Simulation summary

Compound & Space group & Method & Bulk modulus B0 [GPa] \\
\hline
Ga₃In₂NO₆ & P6₃mc, no. 186 & r2SCAN & 195 \\